Computed values

Ni7PtAs2 (I4/mmm) was studied in r²SCAN (remark: metallic, and in good metals electrons carry most of the heat), where its Pugh ratio (K/G) equals 3.42, its longitudinal sound velocity equals 5.10 km/s, its shear sound velocity equals 2.34 km/s, its vm equals 2.64 km/s, its TD equals 337 K and its lower limit of lattice thermal conductivity equals 1.0 W m-1 K-1. Within r²SCAN, PdAl6 (Cmcm) is found to have an imaginary dielectric function ε2 (interband only) at 0.5 eV of 167, an imaginary dielectric function ε2 (interband only) at 0.75 eV of 116, an imaginary dielectric function ε2 (interband only) at 1 eV of 84, an imaginary dielectric function ε2 (interband only) at 1.25 eV of 55, an imaginary dielectric function ε2 (interband only) at 1.5 eV of 43 and an imaginary dielectric function ε2 (interband only) at 2 eV of 27. Cs2Cu3CoF12 (P1) was studied in r2SCAN+U, where its nearest-neighbour Co–F distance equals 1.83 Å, its nearest-neighbour Cu–F distance equals 1.87 Å and its nearest-neighbour Cs–F distance equals 2.99 Å. La8IrGa2 (C2/m) was studied in r²SCAN, where its real relative permittivity (n² − k²) at 633 nm equals -6.4 and its imaginary part of the dielectric constant at a wavelength of 633 nm equals 26.